Q: What does hybrid DFT (HSE06) give for MgCdHgZnS4 [Pm]?
A: The formation energy is -0.89 eV per atom.

Q: What does PET-OMAD-S (machine-learned potential) give for intermetallic Y2Ir2In [#71] (remark: without LO-TO splitting)?
A: The highest zone-center phonon frequency is 191 cm⁻¹.